DFT results

1. a single Bi adatom at a B step (with a triangular microfacet) of Pd(111): RPBE (remark: the same calculation in r2SCAN+rVV10 missed its lab check on metal adatoms; the slab's magnetism may be an artefact) adsorption energy of the adatom attached to the step from the lower terrace, free-atom reference (negative = bound) -4.145 eV